DFT results

compound & symmetry & method & remark & net spin moment [μ_B/atom] \\
\hline
rhombohedral CaScHf3N5 & R3m & r2SCAN & - & 0.00 \\
BaSr3B8S16 & P222 & r2SCAN & - & 0.00 \\
hexagonal CsScAu2Sb2 & P63/mmc & r2SCAN & - & 0.00 \\
tetragonal SrCuSF & P4/nmm & HSEsol & - & 0.00 \\
orthorhombic ordered HfGe0.5Si1.5 & Pmmn & r2SCAN & - & 0.00 \\
triclinic Sc9Ti2Ta2C11 & P1 & r2SCAN & the magnetic order is undecided & 0.04 \\
HfTi3Sn8O16 & C222 & r2SCAN & - & 0.00 \\
Dy15H4O15F11 & Cm & r2SCAN & 4f moments left out & 0.00 \\
CaCoRuSi2 & I-4m2 & r2SCAN & - & 0.00 \\
orthorhombic SrCu2Si & Pmmn & r2SCAN & - & 0.00 \\
tetragonal SrRuSi & P4/nmm & r2SCAN+rVV10 & - & 0.00 \\
orthorhombic CsCuMgTe2 & Cmme & r2SCAN & - & 0.00 \\
triclinic Ba2P2S6 & P-1 & r2SCAN+rVV10 & - & 0.00 \\
Sr3Nb2O8 & R-3m & r2SCAN+rVV10 & - & 0.00 \\
rhombohedral ordered GeSe0.75S0.25 & R-3m & r2SCAN+rVV10 & - & 0.00 \\
monoclinic CeZr6Sn16TcO48 & C2/m & r2SCAN & the magnetic order is undecided & 0.04 \\
tetragonal Pb2HfO4 & P42/mbc & HSE06 & - & 0.00 \\
rhombohedral Gd16O25 & R3 & r2SCAN & the magnetic order is undecided & 2.68 \\
cubic ordered In0.875Al0.125As & F-43m & r2SCAN+rVV10 & - & 0.00 \\
cubic BaNbO3 & - & r2SCAN+rVV10 & - & 0.00 \\
orthorhombic Y2CdSe4 & Imma & r2SCAN+rVV10 & - & 0.00 \\
monoclinic Cs3Bi2(PO4)3 & C2/c & r2SCAN & - & 0.00 \\
monoclinic PbMg7PdSn15O40 & Pm & HSE06 & - & 0.00 \\
Mg18GeSe6S13 & R3 & r2SCAN+rVV10 & - & 0.00 \\
orthorhombic ZrSn2O6 & Pnnm & HSE06 & - & 0.00 \\
orthorhombic TaOsB & Pnma & r2SCAN & - & 0.00 \\
tetragonal LaCo9Si4 & I4/mcm & r2SCAN & - & 0.72 \\
AcTe3 & Cmcm & r2SCAN+D4 & - & 0.00 \\
GaRh3O6 & R-3 & r2SCAN & - & 0.00 \\
cubic ordered Mg0.75Cd0.25S & P-43m & r2SCANh & - & 0.00 \\
orthorhombic WCo2Ir & Cmcm & r2SCAN & - & 0.00 \\
monoclinic LaTaO4 & P21 & HSE06 & - & 0.00 \\